Calculated properties

formula, case, functional, remark, total spin population on the Li atoms [electrons], total spin population on the Mg atoms [electrons], total spin population on the O atoms [electrons]
periclase (MgO), "Li_Mg-Li_Mg associate, q = -1, S = 1/2, approximately C_2v symmetry", DD-PBE0 on HSE06 geometries, "HSE06, which gave the structure, may spread the hole too far", 0.00, -0.01, 1.01